compound & case & method & remark & result \\
\hline
amorphous Si3N4 with 4.3 NH2 and 4.3 NH per nm², carrying the product of Mo(C6H6)2 → Mo(C6H6)* + C6H6 & reaction Mo(C6H6)* + H2 → MoH(C6H6)* + H* (with that H on an atom that held the fragment, with further changes of bonds), 1.16 nm² slab cell, gas phase at 10 Pa & transition-state theory on rev-vdW-DF2//r2SCAN+rVV10 & not checked against measurements; a lower path may exist; includes a rearrangement of the surface; its edge-sharing tetrahedra may be unusually reactive; one patch of a glass that a learned potential made; other bonds change too; the adsorbed molecule has a nearly broken bond; the precursor's own reaction is doubtful; the product can fall back, so it assumes a further step that takes 1 s; the slab has a lower form & log10 of the net rate per site in s⁻¹ at 150 °C, ignoring competing reactions -11.9; log10 of the net rate per site in s⁻¹ at 250 °C, ignoring competing reactions -11.4; log10 of the net rate per site in s⁻¹ at 350 °C, ignoring competing reactions -11.3; log10 of the net rate per site in s⁻¹ at 450 °C, ignoring competing reactions -11.2 \\
the gas-phase ion-pair formation e⁻ + Se(OH)(OEt) → Se(OH)⁻ + OEt⁺ (rearranged) + e⁻ & - & PBE0-D3(BJ)//ωB97X-D3(BJ) & not checked against measurements & reaction threshold energy from thermochemistry at 0 K 7.01 eV \\
gaseous ZnCl(dmae)⁻ & doublet, anion of: chloro(2-dimethylaminoethoxo)zinc & ωB97X-D3(BJ) & - & zero-point energy EZP 3.948 eV \\
W at the Σ5 (210)[001] symmetric tilt grain boundary in fcc Cu & substituting for Cu, 3.5 solute atoms per nm² & PBEsol + Landauer transport & the same calculation in r2SCAN missed its lab check on pure metals' clean boundaries; may not be converged & change in specific resistance relative to the clean grain boundary 0.625 fΩ m²; specific resistance 0.764 fΩ m²; R̄ 47.0 %; specific Landauer conductance (per unit area) 0.6151 ×10¹⁵ S/m² \\